* HgLi$_{2}$GeO$_{4}$ (C222$_{1}$, #20), ε_[010] = +1.5%, uniaxial: DFT-PBEsol cell volume per atom 12.7 Å³ per atom
* SnNi$_{2}$Au (Fm$\bar{3}$m, #225), constrained to the PdNi$_{2}$Sn lattice: DFT-PBEsol N(E) within ~0.2 eV of E$_{F}$ 0.484 states/eV per atom, mean carrier speed at the Fermi energy 7.106 10⁵ m/s, largest single-site spin moment (m$_{max}$) 0.000 μ_B
* scheelite-type ReNaO$_{4}$, +3.6% equibiaxial strain in (001): DFT-PBEsol (remark: doubtful) CBM effective mass 4.12 m_e
* Cu (Fm-3m), -3% biaxial strain in the (110) plane: WC N(E) within ~0.2 eV of E$_{F}$ 0.299 states/eV per atom, mean carrier speed at the Fermi energy 10.95 10⁵ m/s